First-principles data

1. the gas-phase dissociative electron attachment e⁻ + Ti(OEt)2 → Ti(OEt) + OEt⁻: CCSD(T)//ωB97X-D3(BJ) (remark: not checked against measurements; a ground state's spin is unsure) thermochemical threshold energy at 0 K 3.62 eV
2. reaction Rh(MeCp)(chd)* + H* → Rh(chd)* + MeCpH* on Rh(211) precovered with 11.2 H per nm², 1.78 nm² cell, MeCpH: 1-methylcyclopentadiene, chd: 1,3-cyclohexadiene: r2SCAN+rVV10//rev-vdW-DF2 (remark: the same calculation in rev-vdW-DF2 missed its lab check on clean surfaces' barriers; the clean surface's value is doubtful; the barrier may be too low, as DFT didn't follow the whole path; only an estimate, as no saddle converged; the slab's lower magnetic state isn't used; the clean surface's cell may differ in width) energy of the transition state less that on the clean surface, both relative to the gas 0.83 eV
3. clean Mo(110) surface, band of the in-plane vibration of H bonded to three Mo (mixed with the up-and-down vibration of H bonded to three Mo; 2 modes per cell) at the reacting site after the step Me* → CH2* + H* (earlier: Me is adsorbed alone), simulation cell of 1.1 nm²: PBEsol (remark: such values missed their lab check in r2SCAN+rVV10; the product may have lower forms) harmonic wavenumber (intensity-weighted mean) 822 cm-1
4. AlAs (space group F-43m), recoiling Al atom, bonded to 4 As, 144-atom cell at 0 K, kicked about 3° off [-1-1-1], 68° from pointing at a bonded neighbour, on a line that passes 2.1 Å from the As atom 4.2 Å ahead, one trajectory after a recoil of 9.09 eV: PBEsol on r2SCAN geometries (remark: not checked against measurements) energy stored in the relaxed damage 4.61 eV